{"compound": "gas-phase dissociation TePhCl⁻ → TePh⁻ + Cl", "method": "ωB97M-V//ωB97X-D3(BJ)", "remark": "not checked against measurements", "dissociation energy at 0 K [eV]": 2.20}
{"compound": "H-terminated Ge(100)-(2×1) (one H per dimer atom)", "system": "etch step (*Ge)2(*GeH)GeH + NF2(g) → (*Ge)2(*GeH)Ge• + NHF2(g) (NF2• taking H), 1.28 nm² slab model", "method": "RPBE//r2SCAN+rVV10", "remark": "r2SCAN+rVV10 missed its lab check on barriers; semilocal DFT tends to lower or remove radicals' barriers", "activation barrier (from the adsorbed state) [eV]": 0.16, "transition-state energy (relative to the separated reactants) [eV]": 0.30, "reverse barrier (from the adsorbed products) [eV]": 0.42, "overall barrier (largest rise from any state to a later one, desorption included) [eV]": 0.30}